{"compound": "Sr3Rh2Bi4", "space_group": "C2/m", "method": "r2SCAN+rVV10", "avg. Bader charge (Sr) [e]": 1.36, "avg. Bader charge (Rh) [e]": -0.72, "avg. Bader charge (Bi) [e]": -0.66}
{"compound": "Ag4AuAl", "space_group": "Cmmm", "method": "r²SCAN", "avg. Bader charge (Ag) [e]": -0.08, "avg. Bader charge (Au) [e]": -0.99, "avg. Bader charge (Al) [e]": 1.30}
{"compound": "CaRuIrP2", "space_group": "P3221", "method": "r²SCAN", "avg. Bader charge (Ca) [e]": 1.46, "avg. Bader charge (Ru) [e]": -0.17, "avg. Bader charge (Ir) [e]": -0.59, "avg. Bader charge (P) [e]": -0.35}
{"compound": "MnCrTi3(PO4)6", "space_group": "P1", "method": "r2SCAN+U", "avg. Bader charge (Mn) [e]": 1.64, "avg. Bader charge (Cr) [e]": 2.20, "avg. Bader charge (Ti) [e]": 2.52, "avg. Bader charge (P) [e]": 3.91, "avg. Bader charge (O) [e]": -1.45}
{"compound": "La2PdPtSn4", "space_group": "Amm2", "method": "r²SCAN", "avg. Bader charge (La) [e]": 1.55, "avg. Bader charge (Pd) [e]": -1.04, "avg. Bader charge (Pt) [e]": -1.48, "avg. Bader charge (Sn) [e]": -0.14}
{"compound": "RhPt2Zn", "space_group": "Cmmm", "method": "r²SCAN", "avg. Bader charge (Rh) [e]": 0.09, "avg. Bader charge (Pt) [e]": -0.40, "avg. Bader charge (Zn) [e]": 0.71}
{"compound": "Hf8C4N", "space_group": "R-3m", "method": "r²SCAN", "avg. Bader charge (Hf) [e]": 1.39, "avg. Bader charge (C) [e]": -2.31, "avg. Bader charge (N) [e]": -1.93}
{"compound": "CoNi2Pd3", "space_group": "Pmmn", "method": "r²SCAN", "avg. Bader charge (Co) [e]": 0.41, "avg. Bader charge (Ni) [e]": 0.20, "avg. Bader charge (Pd) [e]": -0.27}
{"compound": "Lu2Fe3Si5", "space_group": "P4/mnc", "method": "r²SCAN", "avg. Bader charge (Lu) [e]": 1.58, "avg. Bader charge (Fe) [e]": -0.47, "avg. Bader charge (Si) [e]": -0.35}
{"compound": "C5H7I3N2", "space_group": "P-1", "method": "r2SCAN+rVV10", "avg. Bader charge (C) [e]": 0.31, "avg. Bader charge (H) [e]": 0.26, "avg. Bader charge (N) [e]": -1.32, "avg. Bader charge (I) [e]": -0.25}
{"compound": "BaSr2SnSe4", "space_group": "Imma", "method": "r2SCAN+rVV10", "avg. Bader charge (Ba) [e]": 1.42, "avg. Bader charge (Sr) [e]": 1.50, "avg. Bader charge (Sn) [e]": 0.95, "avg. Bader charge (Se) [e]": -1.34}
{"compound": "La3Mg3Ir", "space_group": "Fd-3m", "method": "r²SCAN", "avg. Bader charge (La) [e]": 1.15, "avg. Bader charge (Mg) [e]": -0.44, "avg. Bader charge (Ir) [e]": -2.13}